Calculated properties

With GGA-PBEsol, we obtain for a sheet of MoTaSe4 (on the lattice of HfTaSe4) a mean density of states in a window of roughly ±0.2 eV centred on E$_{F}$ of 0.631 states/eV per atom.
Calculations on Ag1 Pt1 [P$\bar{6}$m2] (+1.5% [0001] uniaxial strain) with GGA-PBEsol yield a mean density of states in a window of roughly ±0.2 eV centred on E$_{F}$ of 0.388 states/eV per atom, an avg. Fermi velocity v$_{F}$ of 8.819 10⁵ m/s, a strain energy E$_{s}$ of 2.131 meV/atom and a σ$_{uniaxial}$ (tensile > 0) of 3.394 GPa.
With DFT-LDA, we obtain for Ag1 Co1 Cu4 [Pm] a mean density of states in a window of roughly ±0.2 eV centred on E$_{F}$ of 0.598 states/eV per atom, an electron spin polarization in an energy window around E$_{F}$ of -50.00 % and a maximum local spin moment of 1.306 Bohr magnetons.
Calculations on C2 Ge2 Si3 Ta1 [Cmm2] (P = 5 GPa) with GGA-PBEsol yield a mean density of states in a window of roughly ±0.2 eV centred on E$_{F}$ of 0.316 states/eV per atom.
Calculations on VNi3N [Pm-3m] with LAK yield a mean density of states in a window of roughly ±0.2 eV centred on E$_{F}$ of 0.878 states/eV per atom, an electron spin polarization in an energy window around E$_{F}$ of 20.96 % and a maximum local spin moment of 2.222 Bohr magnetons.
With GGA-PBEsol, we obtain for O3 Pb1 Zr2 [P$\bar{6}$m2] a mean density of states in a window of roughly ±0.2 eV centred on E$_{F}$ of 0.552 states/eV per atom.
Calculations on In1 Pt1 Sn1 [F$\bar{4}$3m] (+1.2% [001] uniaxial strain) with r²SCAN yield a mean density of states in a window of roughly ±0.2 eV centred on E$_{F}$ of 0.305 states/eV per atom and an avg. Fermi velocity v$_{F}$ of 10.96 10⁵ m/s.
Calculations on C1 Ge2 Si5 [Pmm2] (+3.6% shear deformation between [010] and [001]) with rev-vdW-DF2 yield a mean density of states in a window of roughly ±0.2 eV centred on E$_{F}$ of 0.038 states/eV per atom.
Calculations on Co1 Mo1 Ru1 W1 [Pmmm] (at the lattice parameters of NbMoRuCo) with TPSS yield a mean density of states in a window of roughly ±0.2 eV centred on E$_{F}$ of 0.798 states/eV per atom, an avg. Fermi velocity v$_{F}$ of 5.262 10⁵ m/s and a maximum local spin moment of 0.000 Bohr magnetons.
With GGA-PBE, we obtain for C1 N2 Nb4 Si1 [C2/m] (+3% (001) biaxial strain) a mean density of states in a window of roughly ±0.2 eV centred on E$_{F}$ of 0.434 states/eV per atom, a strain energy E$_{s}$ of 25.88 meV/atom and a mean in-plane normal stress in the tension-positive convention of 9.537 GPa.
Calculations on face-centered cubic Mo with AM05 yield a mean density of states in a window of roughly ±0.2 eV centred on E$_{F}$ of 1.238 states/eV per atom and an avg. Fermi velocity v$_{F}$ of 5.636 10⁵ m/s.
Calculations on B1 Si2 V1 [R3m] (P = 4 GPa) with revTPSS yield a mean density of states in a window of roughly ±0.2 eV centred on E$_{F}$ of 0.441 states/eV per atom and an avg. Fermi velocity v$_{F}$ of 4.756 10⁵ m/s.
With GGA-PBEsol, we obtain for C1 N3 Nb3 Ti1 [P4/mmm] (+2% (001) biaxial strain, out-of-plane dimension fixed) (remark: doubtful: the k-mesh, or the interpolation on it, may be too coarse) a mean density of states in a window of roughly ±0.2 eV centred on E$_{F}$ of 0.507 states/eV per atom.
With rSCAN, we obtain for Sb [Pm$\bar{3}$m] a mean density of states in a window of roughly ±0.2 eV centred on E$_{F}$ of 0.460 states/eV per atom and an avg. Fermi velocity v$_{F}$ of 16.53 10⁵ m/s.
With rev-vdW-DF2, we obtain for Co1 La2 Ni1 [R3m] a mean density of states in a window of roughly ±0.2 eV centred on E$_{F}$ of 1.102 states/eV per atom.
Calculations on LaYTi2O6 [P4/mmm] with MS2 yield a mean density of states in a window of roughly ±0.2 eV centred on E$_{F}$ of 0.403 states/eV per atom.